Computed values

Calculations on aluminum phosphide (111)A on top of hexagonal zinc sulfide (0001)B with r2SCAN+rVV10 yield an ideal work of separation (W_sep) of 2.50 J m⁻², a minimum interfacial distance of 2.26 Å and an interface dipole (ID) of -0.622 eV. With r2SCAN+rVV10 with HSE06 band edges, we obtain for the calcium tungstate (001) (scheelite structure)–molybdenum (110) interface a Schottky barrier to the conduction band of 1.32 eV. With hybrid DFT (HSE06), we obtain for AlBr3Hg3Te3 (R3) a calculated minimum direct band gap of 2.11 eV and a calculated energy gap including spin-orbit interaction of 1.86 eV. With r2SCAN+rVV10, we obtain for sodium chloride (100) on top of zinc selenide (100) an ideal work of separation (W_sep) of 0.447 J m⁻², a minimum interfacial distance of 2.61 Å and an interface dipole (ID) of -1.35 eV. Calculations on GeNi3Ta2 (P6_3/mmc) with DFT (r2SCAN) yield a volume of 13.2 Å^3/atom. Calculations on Zr3Al3C5 (0001) on top of zinc oxide (11-20), fit 3 with r2SCAN+rVV10 yield a minimum interfacial distance of 1.80 Å and an interface dipole (ID) of -1.76 eV. Calculations on a film of AlO1.09N0.27 on 4H-SiC with r2SCAN with hybrid band edges (remark: a learned potential made the glass; this method failed a lab check: barrier for electrons) yield a barrier height for electrons going from 4H-SiC to AlO1.09N0.27 of 0.605 eV. Calculations on calcium fluoride (111)/silver aluminum sulfide (101) with r2SCAN+rVV10 with HSE06 band edges yield a barrier height for holes going from CaF2 to AgAlS2 of -4.71 eV and a barrier height for electrons going from AgAlS2 to CaF2 of 1.59 eV. Calculations on F-43m CuI(110) on R-3m CuInO2(01-12) with r2SCAN+rVV10 yield an ideal work of separation (W_sep) of 0.631 J m⁻², a minimum interfacial distance of 2.06 Å and an interface dipole (ID) of 0.333 eV. Calculations on AcAgP2Se6 (2L) with r2SCAN+rVV10 yield a k_n of 45.4 GPa/nm, a shear stiffness K_s of 18.7 GPa/nm and a vertical separation Δz from the lower layer's top atom to the upper layer's bottom atom of 3.10 Å. With r2SCAN+rVV10, we obtain for silver (110) on top of manganese bismuth (10-10) an ideal work of separation (W_sep) of 1.48 J m⁻², a minimum interfacial distance of 2.81 Å and a junction contact potential of -0.309 eV. With r2SCAN+rVV10 with HSE06 band edges, we obtain for Pnma Ru4Si3(001) on R3m InSe(0001) (remark: this method failed a lab check: a barrier's change between two metals on one substrate) a Schottky barrier to the conduction band of -0.00568 eV and a Schottky barrier to the valence band of 1.13 eV. Calculations on the In0.8125Ga0.1875As0.6875P0.3125/In0.875Ga0.125As0.1875P0.8125 interface, pseudomorphic on InP(001) with HSE06 + spin-orbit coupling yield a barrier height for electrons going from In0.8125Ga0.1875As0.6875P0.3125 to In0.875Ga0.125As0.1875P0.8125 of 0.197 eV, a barrier height for holes going from In0.8125Ga0.1875As0.6875P0.3125 to In0.875Ga0.125As0.1875P0.8125 of 0.260 eV, a calculated E_g(In0.8125Ga0.1875As0.6875P0.3125) of 0.728 eV and a calculated E_g(In0.875Ga0.125As0.1875P0.8125) of 1.19 eV. With r2SCAN+rVV10 with HSE06 band edges, we obtain for lithium fluoride (100)/potassium azide (112) a barrier height for holes going from LiF to KN3 of -3.62 eV and a barrier height for electrons going from KN3 to LiF of 2.71 eV. With r2SCAN+rVV10, we obtain for I41/amd Mo2N(100) on Cmcm AgCuS(010) a minimum interfacial distance of 1.89 Å and an interface dipole (ID) of -1.35 eV. Calculations on potassium fluoride (100)/RbNdO2 (10-14) with r2SCAN+rVV10 with HSE06 band edges (remark: 4f levels left out) yield a barrier height for holes going from KF to RbNdO2 of -3.34 eV and a barrier height for electrons going from RbNdO2 to KF of 0.269 eV. With r2SCAN+rVV10, we obtain for diyttrium carbide (10-14) on top of Mn2Au (001) an ideal work of separation (W_sep) of 2.64 J m⁻², a minimum interfacial distance of 2.22 Å and a junction contact potential of -1.77 eV. With r2SCAN+rVV10, we obtain for potassium fluoride (100) on top of Bi2GeO5 (110), fit 2 an ideal work of separation (W_sep) of 0.428 J m⁻², a minimum interfacial distance of 2.24 Å and an interface dipole (ID) of -0.751 eV. With r2SCAN+rVV10 with HSE06 band edges, we obtain for I41/amd Mo2N(101) on R-3c InF3(01-12) (remark: this method failed a lab check: a barrier's change between two metals on one substrate) a Schottky barrier to the conduction band of 0.707 eV and a Schottky barrier to the valence band of 5.73 eV. With HSE06 + spin-orbit coupling, we obtain for the SiGe (Ge fraction 0.6875)/SiGe (Ge fraction 0.25) interface, pseudomorphic on Si0.75Ge0.25(001) a barrier height for electrons going from Si0.3125Ge0.6875 to Si0.75Ge0.25 of -0.201 eV, a barrier height for holes going from Si0.3125Ge0.6875 to Si0.75Ge0.25 of 0.450 eV, a calculated E_g(Si0.3125Ge0.6875) of 0.771 eV and a calculated E_g(Si0.75Ge0.25) of 1.02 eV. Calculations on cesium zirconium chloride (111) covered by 1T'-MoTe2 (001) with r2SCAN+rVV10 with HSE06 band edges (remark: this method failed a lab check: a barrier's change between two metals on one substrate) yield a Schottky barrier to the conduction band of 1.83 eV and a Schottky barrier to the valence band of 3.10 eV. Calculations on perovskite-type YRh3B (Pm-3m) with DFT (r2SCAN) yield a crystallographic density D_x of 9.32 g/cm^3, an energy relative to competing phases of -52 meV atom⁻¹, a crystal binding energy relative to isolated atoms of 6.15 eV/atom and a DOS(E_F) of 0.60 per eV per atom. Calculations on LuMg (100) on top of hexagonal gallium nitride (10-10), fit 2 with r2SCAN+rVV10 yield a minimum interfacial distance of 2.29 Å and an interface dipole (ID) of -0.505 eV. With r2SCAN+rVV10, we obtain for the Zr-terminated calcium zirconate (010) (orthorhombic perovskite structure)–iridium (001) interface (remark: this method failed a lab check: a work of adhesion's change between two substrates) a separation work of 1.84 J m⁻², a W_ad (capped at 2γ_metal) of 1.84 J m⁻² and a θ_c of 119 °.